DFT results

PtCuSbO6 (P-31c) by HSE -> computed minimum direct band gap 0.29 eV
In4Se3S (P6_3mc) by GW (G₀W₀@r2SCAN) -> computed minimum direct band gap 1.52 eV, quasiparticle weight at the valence band maximum 0.77, quasiparticle renormalization factor Z at the CBM 0.80, computed E_gap with SO coupling 1.51 eV, computed spin-orbit-corrected direct band-gap energy 1.51 eV
CsScGe2Br8 (P-3) by r2SCAN+rVV10 -> computed minimum direct band gap 2.83 eV
C4H8N2O (P21/c) by HSE -> computed minimum direct band gap 6.29 eV, computed E_gap with SO coupling 6.29 eV
BaCd2(AsO4)2 (R-3) by HSE -> computed minimum direct band gap 3.80 eV, computed E_gap with SO coupling 3.78 eV
NiTeO3 (Pnma) by HSE -> computed minimum direct band gap 3.82 eV, computed E_gap with SO coupling 3.78 eV
N2H8S2O5 (Pnma) by HSE -> computed minimum direct band gap 4.99 eV, computed E_gap with SO coupling 4.99 eV
KNa2InF6 (R3) by HSE -> computed minimum direct band gap 7.51 eV, computed E_gap with SO coupling 7.46 eV